Task: estimate the B3LYP-D4/C-PCM result for the first intermediate in the aqueous cleavage of the Ge-N bond of Ge(OH)3-NH2 (a cluster model of the oxidised surface of a nitride of Ge) by OH⁻ (3 further explicit waters, etchant at 1 mol/L, associative path; at this point: adduct).
Answer: interatomic distance r(Ge-N) for the bond to the departing group 1.862 Å

Task: estimate the r2SCAN meta-GGA result for interstitial gold in GaN (in the lowest-energy configuration along its migration path) (remark: not checked against measurements).
Answer: minimum principal component of the elastic dipole tensor, charge state +1, Fermi level at the valence band maximum (positive for expansion) 23.6 eV, median eigenvalue of P_ij for q = +1 and E_F = E_v (positive = lattice expansion) 26.8 eV and highest elastic dipole principal value for the defect with charge +1, Fermi level at the top of the valence band (expansion positive) 36.6 eV

Task: estimate the HSE06 hybrid DFT result for interstitial H near the interface of pseudomorphic Al0.25Ga0.75N on GaN(0001) (2.7 Å into the GaN from interface 1, the Ga face, (0001), of GaN against Al0.25Ga0.75N, bonded to 1 Ga + 1 N at charge +1, bonded to 3 Ga at charge -1) (remark: one site in one model; one charge is only metastable; this method missed its lab check).
Answer: +1/0 CTL relative to the GaN VBM 3.69 eV, thermodynamic transition level (+1/0), energy below the conduction band edge of GaN -0.48 eV, +1/0 CTL relative to the Al0.25Ga0.75N VBM 3.93 eV and thermodynamic transition level (+1/0), energy below the conduction band edge of Al0.25Ga0.75N -0.22 eV

Task: estimate the HSE06 on r²SCAN+rVV10 geometries result for w-Al0.83Sc0.17N:Lu with Lu at 16.7% of cation sites (zero stress, single Al32Sc8Lu8N48 SQS, lowest-energy unconstrained switching path found, 48 f.u. reversed) (remark: not checked against measurements).
Answer: activation barrier for ferroelectric switching 53.2 meV per formula unit

Task: estimate the r2SCAN meta-GGA result for a Si dangling bond (backed by three Si, a model of the Pb1 centre) near the interface of SiO2 on Si(001), model 2 (1.1 Å into the Si from interface 2, total charge -1, reaction: Si-H → H in one of that atom's back bonds) (remark: one path at one site in one model; the bonds that change differ from those named; the same calculation in HSE06 missed its lab check).
Answer: energy of the final state relative to the neutral passivated site alone and an electron at the conduction edge of Si 1.79 eV

Q: What does r²SCAN+rVV10 give for polar orthorhombic Hf0.5Zr0.5O2 (space group Pca2₁) (coherently strained (111) film, +2% biaxial, disorder represented by one Hf16Zr16O64 quasirandom cell, single ferroelectric domain, 1-axis long, 3-axis parallel to the fluorite-referenced polarization)?
A: The electronic (clamped-ion) part of the piezoelectric coefficient e33 is 0.63 C/m², the e33^int is -2.12 C/m² and the C33 at fixed internal atomic coordinates is 422 GPa.

Q: What does DFT (PBEsol) give for GaN:Sc (41.7 cat%), layered hexagonal structure with the layers fixed flat (ε_xx = ε_yy = -2% referred to the wurtzite phase's (0001) plane, one SQS realization, Ga28Sc20N48) (remark: the same calculation in HSE06 missed its lab check)?
A: The theoretical electronic band gap (counting any defect levels) is 2.08 eV.

Task: estimate the r²SCAN+rVV10 result for the reaction Si-H + H2 → Si-H + H2 of one molecule with one Si-H bond in amorphous hydrogenated silicon carbonitride (a-SiCN:H) containing 39 at.% hydrogen (Si36N22C28H54 model) (at one 1.49 Å bond picked as typical, with the attacked Si bonded to 1 H, 1 N and 2 C, and the leaving H to 1 Si, with the molecule beside it, before it reacts) (remark: the glass is a bond-switching model).
Answer: Bader atomic charge Q of the attacked silicon centre 2.83 e, Bader charge q(H) of the leaving atom -0.67 e, Bader effective charge of the attacking H atom from the molecule 0.00 e and Bader charge of the transferred hydrogen -0.01 e

Q: What does RPBE on r²SCAN geometries give for Al migration by the vacancy mechanism in Ti3SiC2 in P63/mmc (on Si's site, paired with a vacancy of Si) (remark: not checked against measurements; activation energies built on it missed their lab check)?
A: The E_m in the (001) plane is 1.00 eV and the highest transition-state energy among the impurity hops, referenced to the ground-state impurity–vacancy complex is 1.00 eV.

Q: What does r²SCAN+rVV10 give for the ferroelectric orthorhombic phase of HfO2 with 12.5% Ce on cation sites, the dopants in a cluster of adjacent sites (Hf28Ce4O64 periodic cell, no epitaxial constraint, relaxed lattice)?
A: The mean Born charge of cerium is 5.49 e, the mean Born charge of hafnium is 5.27 e and the mean Born charge of oxygen is -2.65 e.

Q: What does PBEsol ΔSCF on r²SCAN+rVV10 geometries give for a surface Zn atom (bonded to 3 O, and to Cl of the adsorbate; 1.7 Å below the adsorbate-free surface's top heavy atom) beside reacted SiH2Cl2 (split into ClH2Si (on O and Zn) and Cl (on Ga)) on pristine am-InGaZnO4 surface (0.86 nm⁻² coverage) (remark: its lab check passed, but had no case like this; one small patch, and a learned potential made the glass; its calibration, in a metal, may not carry over; other products may be lower)?
A: The Zn 2p3/2 XPS binding energy referred to the vacuum level of the surface before adsorption and calibrated to a single measured peak is 1027.51 eV.

Task: estimate the TASK on r²SCAN geometries result for SiGe (F-43m) with Sn on 1.56% of the Ge sites (3.7×10²⁰ cm⁻³) (ordered alloy, periodic array of neutral dopants, at the undoped r2SCAN lattice, no spin-orbit coupling) (remark: not checked against measurements).
Answer: position of the L conduction-band minimum relative to E_c before doping 0.541 eV and conduction valley shift (E_L − E_c)_doped − (E_L − E_c)_undoped 0.007 eV

Q: What does r2SCAN meta-GGA give for Cl substituting for Si at the coincidence interface of B20 CoSi(001) with N-terminated TiN(111) (solute coverage 1 atom per 1.15 nm², 6:15 coincidence cell, 0° rotation, TiN strained 1.5% and -2.4%) (remark: not checked against measurements; an idealized interface, with no sites tried inside the TiN; the host has moments that may be an artifact; the interface was relaxed in a higher electronic state)?
A: The surface segregation energy from a substitutional site in bulk CoSi to the TiN fracture surface (negative if favorable) is -4.59 eV.

Task: estimate the RPBE//r²SCAN+rVV10 result for the etch step (*O)SiF3 + CF2(g) → SiF3-CF2-*O (CF2 inserting into the Si-O back bond; once the site has reacted with 1 HF) on α-quartz SiO2(0001) with 9.7 Q2 silanols (OH groups) per nm² (simulation cell with a 1.44 nm² cross-section parallel to the surface) (remark: not checked against measurements).
Answer: reactant adsorption energy before reaction (negative means binding) -0.03 eV and reaction energy with the separated reactants as the zero of energy 0.16 eV

Task: estimate the ωB97M-V//ωB97X-D3(BJ) result for TiCl4(OH2)⁻(g) → TiCl4⁻(g) + H2O(g) (remark: not checked against measurements).
Answer: D(0 K) 0.32 eV

Q: What does B3LYP-D4/C-PCM give for the first intermediate in the aqueous cleavage of the Si-Ge bond of SiH2(OH)-Ge(GeH3)3 (a cluster model of SiGe) by HF (3 further explicit waters, etchant at 1 mol/L, associative path; at this point: adduct)?
A: The interatomic distance r(Si-Ge) for the bond to the departing group is 2.423 Å, the new Si–F bond length is 1.856 Å and the new bond–leaving group bond angle is 88 deg.

Q: What does rev-vdW-DF2 give for F atom adsorbed on the Ni/Si-terminated (111) surface of NiSi?
A: The adsorption-induced change in zero-point energy is 0.06 eV, the q_ads (Bader) is -0.86 e, the ΔΦ upon adsorption (1 adsorbate per 1.16 nm²) is 0.18 eV and the highest harmonic wavenumber of the adsorbate is 619 1/cm.

Task: estimate the ωB97X-D3(BJ) result for gaseous Te(OH)(OiPr)⁺ (doublet, cation of: hydroxo(isopropoxo)tellurium).
Answer: ZPVE 3.034 eV

Task: estimate the r2SCAN meta-GGA result for an O atom (bonded to 1 In and 2 Ga; 2.53 Å from the defect) at an O vacancy holding one H (charge -1; as H on metal; the missing O was bonded to 2 In and 2 Ga; nearest metals In at 2.0 Å, In at 2.3 Å, Ga at 2.3 Å, Ga at 2.3 Å and In at 2.9 Å) in amorphous In-Ga-Zn oxide (In:Ga:Zn = 3:2:1) (remark: not checked against measurements; a learned potential made the glass; it may ionize in a larger cell; metals trap two of the electrons, and in HSE06 such forms are almost never as stable as charge +1; without the cell's charged background, about 0.2 eV higher per unit of positive charge; with the core hole its sign may differ).
Answer: initial-state O 1s core-level binding energy shift relative to the O average in the defect-free film -0.22 eV and initial-state ΔBE(O 1s) vs. the same atom without the defect -0.08 eV

Q: What does ωB97M-V//ωB97X-D3(BJ) give for the reactant complex of the gas-phase reaction Mo(cyclo[CH2CHCHCHCHCHCH])(CO)2 + SiH(OSiH3)3 → MoH(cyclo[CH2CHCHCHCHCHCH])(Si(OSiH3)3)(CO)2 (singlet; second reactant: a molecular model of a hydride; surface modeled: silica) (remark: not checked against measurements)?
A: The enthalpy minus the summed enthalpies of the isolated reactants, all at 298 K is -84.4 kJ mol⁻¹.

Task: estimate the optB88-vdW//rev-vdW-DF2 result for (CH3)3CN adsorbed on Mo(110) already carrying 10.7 O adatoms per square nanometre (1.12 nm² of surface per periodic cell) (remark: the same calculation in rev-vdW-DF2 missed its lab check on clean surfaces; the layer has a lower arrangement that the search missed).
Answer: energy of formation from CH4(g), NH3(g) and H2(g) 0.68 eV and ΔΔE_ads vs. clean surface (positive = weaker binding) 0.10 eV

Q: What does r²SCAN+rVV10 give for a single Rh atom adsorbed at an A-type, square-microfaceted step of Ru(0001) (remark: the slab's magnetism may be an artefact)?
A: The E(step foot) − E(terrace) is -1.124 eV.

Task: estimate the ωB97M-V/SMD//B3LYP-D4 result for the aqueous cleavage of the Si-O bond of SiF-O at a corner of the cage Si4O6, whose other corners bear H (a cluster model of SiO2) by HF2⁻ (3 additional explicit water molecules, 1 M etchant, associative mechanism) (remark: this method missed its lab check; in ωB97M-V/SMD it lies below a neighboring minimum, so is no barrier from that side).
Answer: ΔG(isolated reactants → TS3) at 25 °C with Si-O bond breaking and H transfer in TS3 -42.7 kJ mol⁻¹

Task: estimate the r²SCAN+rVV10 result for the added Co atom (originally bonded to 3 Co) carrying 2 tfac (tfac = trifluoroacetylacetonate) on (0001) surface of cobalt with one adatom (simulation cell with a 1.31 nm² cross-section parallel to the surface) (remark: crowded by its periodic images).
Answer: Bader charge of the Co atom 1.01 e, total ligand charge from Bader analysis -3.06 e, outward shift of the Co atom 0.20 Å, shortest bond distance from the Co atom to the surface 2.35 Å and number of remaining Co–surface bonds 4